DFT results

* LaMg2PtGe [I4mm]: r2SCAN energy width ΔE of the hyperbolic window 0.00 eV, ⟨ε_2^inter⟩ (800–2500 nm) 17
* CaMn₆GaGe₅ [P6̄m2]: r2SCAN average QTAIM charge of Ca 1.34 e, average QTAIM charge of Mn 0.37 e, average QTAIM charge of Ga -0.15 e, average QTAIM charge of Ge -0.68 e
* VFeAl12 [Amm2]: r2SCAN density of states at the Fermi level 0.31 per eV per atom
* Ti₄WCo₅ [P4/mmm]: r2SCAN average QTAIM charge of Ti 1.33 e, average QTAIM charge of W 0.23 e, average QTAIM charge of Co -1.11 e